DFT results

Calculations on ruthenium in Fm-3m (-0.5% biaxial strain parallel to (111)) with DFT-r2SCAN yield a mean density of states in a window of roughly ±0.2 eV centred on E$_F$ of 1.024 states/eV per atom, a mean Fermi speed of 7.151 10⁵ m/s, a total energy per atom referenced to zero strain of 1.527 meV per atom and a mean in-plane stress (negative in compression) of -3.762 GPa.
Calculations on SnSi$_2$C$_3$ in P3m1 with r2SCAN+rVV10 yield an atomic volume of 12.8 A^3/atom.
With DFT-PBEsol, we obtain for Sr$_2$MgPd$_4$Sb$_3$ in P-4m2 (+1.2% biaxial strain parallel to (100)) (remark: doubtful) a total energy per atom referenced to zero strain of 2.917 meV per atom.
With MACE-MPA-0 (machine-learned potential), we obtain for CaGa$_2$Bi$_2$ in P6$_3$/mmc an atomic volume of 30.7 A^3/atom.
Calculations on K$_2$Sb$_2$SSe$_3$ in P1 with DFT-HSE06 yield an atomic volume of 33.4 A^3/atom.
Calculations on HfPdP in P-62m (in the HfPdAs lattice) with DFT-HSE06 yield a calculated energy band gap of 0.00 eV.
Calculations on Sr$_4$CrFeO$_6$ in C2/m (under uniaxial strain of +0.8% in the [001] direction) with DFT (LDA) yield a maximum local spin moment of 3.305 μB.
With optPBE-vdW, we obtain for LaFe$_2$C$_2$ in I4/mmm a calculated energy band gap of 0.00 eV.
With PET-OMAD-S (machine-learned potential), we obtain for NbRh in Pmma a polycrystalline shear modulus in the Voigt-Reuss-Hill approximation of 59.65 GPa, a VRH-averaged elastic modulus E of 163.8 GPa, a Poisson's ratio (Hill) of 0.373, a polycrystalline longitudinal sound velocity of 5.268 km/s, an isotropic aggregate V$_S$ of 2.372 km/s and an elastic Debye temperature θ$_D$ of 320.6 K.
Calculations on Hf8Ru3Ni in P4/mmm with DFT-PBEsol yield a heat of formation of -0.41 eV atom⁻¹.
With SOGGA, we obtain for NaHg$_2$GaS$_4$ in I-42m (+1.5% biaxial strain parallel to (001)) an atomic volume of 23.8 A^3/atom.
With rev-vdW-DF2, we obtain for MoVPt$_2$Te$_8$ in P2 a heat of formation of -0.25 eV atom⁻¹.
Calculations on LiNaBi$_2$S$_4$ in P2/m (in the LiNaBi$_2$Se$_4$ lattice) with PET-MAD-S 1.6 (machine-learned potential) yield a polycrystalline shear modulus in the Voigt-Reuss-Hill approximation of 16.89 GPa, a VRH-averaged elastic modulus E of 41.67 GPa, a Poisson's ratio (Hill) of 0.234, a polycrystalline longitudinal sound velocity of 3.234 km/s, an isotropic aggregate V$_S$ of 1.906 km/s and an elastic Debye temperature θ$_D$ of 213.0 K.
With DFT-r2SCAN, we obtain for GeSn2Se2Te in Fmm2 (remark: doubtful: it includes the strain energy of another functional's geometry) a heat of formation of -0.25 eV atom⁻¹.
Calculations on LaLiCdAs$_2$ in P3m1 (+1.5% biaxial (0001) strain at constant perpendicular cell length) with DFT (LDA) yield an orientationally averaged effective hole mass (harmonic average) of 0.224 m0.
Calculations on Zr$_2$Ta$_2$NbCo in C2/m with DFT-PBEsol yield a calculated energy band gap of 0.00 eV.